Simulation summary

formula	case	functional	nearest-neighbour W–Cu spacing (minimum) [Å]	Bader partial charge on the W solute [e]	solute-induced expansion normal to the boundary (relative to the clean boundary) [Å]
W at the interface of a Σ13 (431)[-111] symmetric tilt bicrystal of fcc Cu	substituted for Cu, areal solute concentration 1.02 atoms/nm²	r2SCAN meta-GGA	2.54	0.62	0.02